In experiments on bulk BaSi2 (orthorhombic), the band gap is 1.3 eV (polycrystal, resistivity vs temperature). The (11-20) surface plane of BaSi2 (space group P6/mmm) (film thickness 10.2 Å) was studied in optB88-vdW, where its theoretical band gap equals 0.00 eV.
A (100) film of MnCoF4 (about 10 Å thick ({110} on the underlying tetragonal axes), with Cl for the outermost F) was studied in r²SCAN (remark: doubtful: the gap is so narrow that the bands may be crossed or inverted), where its theoretical band gap equals 0.10 eV.
The (10-10) surface of hexagonal FeTe (space group P63/mmc) (10.7 Å film) was studied in PBE, where its theoretical band gap equals 0.00 eV.
The (100) surface plane of Ti2IrNiSi2 (space group Pmn2_1) (film thickness 7.4 Å) was studied in r²SCAN, where its theoretical band gap equals 0.00 eV.
Within RPBE, SnSiO4 (space group I-4) is found to have a theoretical band gap of 3.43 eV.
ordered KPbP0.5Sb0.5 (space group P3m1) was studied in HSE06@PBE (remark: doubtful: the step to a band edge, which was taken from another method's bands, may not hold here), where its theoretical band gap equals 0.52 eV.
ordered Ba0.5Sr0.5HfO3 (space group I-42m) was studied in PBE0@PBE, where its theoretical band gap equals 6.34 eV.
In3SbS4 (space group I-43m) was studied in AM05, where its theoretical band gap equals 0.25 eV.
The (11-20) surface of HfSiC2 (space group R3m) (8.3 Å film) was studied in GLLB-SC, where its theoretical band gap equals 1.79 eV.
Experimentally, bulk PbSeO3 (P21/m) has a band gap of 3.17 eV. Within rev-vdW-DF2, a two-dimensional crystal of PbSeO3 (space group P2_1/m) (2-layer) is found to have a theoretical band gap of 3.20 eV.
As measured, CuCl (F-43m) has a band gap of 3.4 eV (0 K). Within HSE06, zinc-blende CuCl is found to have a theoretical band gap of 2.40 eV.
Within revPBE, Cs2Te3 (space group Cmc2_1) is found to have a theoretical band gap of 0.56 eV.